{"formula": "freestanding Hf0.5Zr0.5O2 membrane with (111) faces and 8 cation layers, derived from the centrosymmetric Pbcn polymorph", "case": "indexed on a 4.9 × 5.7 × 5.2 Å cell, Hf and Zr in alternate planes, bare", "xc": "r2SCAN+rVV10", "remark": "not checked against measurements; it may have no barrier to the lower form; only metastable", "mean bond distance from O to its 2 nearest-neighbor cations at the surface where the vacuum level is lower [angstrom]": 1.99, "mean Bader partial charge of O with cation coordination number 2 at the lower-vacuum-level termination [e]": -1.27, "mean bond distance from O to its 3 nearest-neighbor cations at the surface where the vacuum level is lower [angstrom]": 2.13, "mean Bader partial charge of O with cation coordination number 3 at the lower-vacuum-level termination [e]": -1.35}